Computed values

Crystal, Theory, Remark, Result
cross-layer P_SeV_Se complex in suspended monolayer 2H-WSe₂, r2SCAN+rVV10, not checked against measurements, formation energy when neutral (from black P and solid Se) 4.23 eV
Ga on S's site in free-standing monolayer 2H-WS2, r2SCAN+rVV10, not checked against measurements, neutral formation energy referenced to solid Ga and α-S 3.85 eV
V on Mo (substitutional) in a freestanding 2H-MoS₂ monolayer, r2SCAN+rVV10, not checked against measurements, neutral formation energy with elemental references body-centred cubic vanadium and molybdenum 0.21 eV
Cl_Se substitutional impurity in free-standing monolayer SnSe with a puckered honeycomb lattice, HSE06, "depends on the cell's size; a lower bound, as the guest's own compounds aren't counted; not checked against measurements", "formation energy of the neutral defect under Sn-rich conditions, with μ_Cl referenced to Cl₂ gas -0.36 eV; formation energy of the neutral defect under Se-rich conditions, with μ_Cl referenced to Cl₂ gas 0.43 eV"
S-site Br in free-standing 1T-HfS₂ single layer, HSE06, depends on the cell's size; not checked against measurements, neutral formation energy referenced to solid Br and α-S 0.61 eV
Mn_Mo in free-standing monolayer 2H-MoSe₂, HSE06, a hybrid suits the metal reservoir poorly; not checked against measurements, formation energy when neutral (from α-Mn and bcc Mo) 2.29 eV
Ag_ad on free-standing ML phosphorene, r2SCAN+rVV10, not checked against measurements, "E_f(q = 0), μ_Ag = μ(fcc Ag) 1.66 eV"
single Zr vacancy in a freestanding 1T-ZrS₂ monolayer, HSE06, depends on the cell's size; not checked against measurements, "E_f (q = 0) vs. hcp Zr 7.55 eV; defect formation energy in the neutral charge state, Zr-rich limit 7.55 eV; defect formation energy in the neutral charge state, S-rich limit 2.25 eV"
Pt_Mo in free-standing monolayer 2H-MoTe₂, rev-vdW-DF2, not checked against measurements, charge-neutral formation energy from face-centered cubic platinum and body-centered cubic molybdenum 2.14 eV
substitutional As on the B site (As_B) in freestanding monolayer h-BN, HSE06, "depends on the cell's size; a lower bound, as the guest's own compounds aren't counted; not checked against measurements", "E^f[D^0] at the B-rich limit, with solid As as the As reservoir 4.04 eV; E^f[D^0] at the N-rich limit, with solid As as the As reservoir 1.37 eV"
Pd on Pt's site beside a vacancy of Se in free-standing monolayer 1T-PtSe2, r2SCAN+rVV10, not checked against measurements, "formation energy when neutral (from fcc Pd, fcc Pt and solid Se) 2.26 eV"
Ru on Pd's site in free-standing monolayer PdSe2 (pentagonal), r2SCAN+rVV10, not checked against measurements, formation energy when neutral (from hcp Ru and fcc Pd) 1.72 eV
extra Au atom on the surface of free-standing puckered monolayer GeS, HSE06, not checked against measurements, "E_f(q = 0), μ_Au = μ(fcc Au) 1.65 eV"
"OH-substituted 1T-SnS₂ single layer, OH on the S sublattice, free-standing", rev-vdW-DF2, "depends on the cell's size; a lower bound, as the guest's own compounds aren't counted; not checked against measurements", "neutral-defect formation energy (tin-rich, O from gaseous O₂, H from gaseous H₂) -2.36 eV; neutral-defect formation energy (sulfur-rich, O from gaseous O₂, H from gaseous H₂) -1.81 eV"
V_O point defect in a suspended SnO monolayer, r2SCAN+rVV10, not checked against measurements, "E^f[D^0] with O₂(g) as the reservoir 4.46 eV; defect formation energy in the neutral charge state, Sn-rich limit 1.83 eV; defect formation energy in the neutral charge state, O-rich limit 4.46 eV"
S_Se defect in a free-standing InSe monolayer, rev-vdW-DF2, not checked against measurements, formation energy when neutral (from α-S and solid Se) -0.10 eV
Cl on S's site in free-standing monolayer 1T-PtS2, r2SCAN+rVV10, not checked against measurements, "formation energy of the neutral defect, referenced to Cl₂ gas and α-S 0.42 eV"
Se-site Cl in free-standing 1T-HfSe₂ single layer, HSE06, depends on the cell's size; not checked against measurements, formation energy of the neutral defect relative to gas-phase Cl₂ and solid Se -0.13 eV
adatom of H on the S face on free-standing monolayer WSSe (Janus 2H), r2SCAN+rVV10, the same atoms are lower as another defect; not checked against measurements, E^f[D^0] with H₂(g) as the reservoir 1.83 eV
Ni_Pd in free-standing monolayer penta-PdS₂, r2SCAN+rVV10, not checked against measurements, formation energy when neutral (from fcc Ni and fcc Pd) 0.08 eV
P_S defect in a free-standing GaS monolayer, r2SCAN+rVV10, "a lower bound, as the guest's own compounds aren't counted; not checked against measurements", "formation energy in the neutral charge state in the Ga-rich limit, with P referenced to black P 0.63 eV; formation energy in the neutral charge state in the S-rich limit, with P referenced to black P 2.09 eV"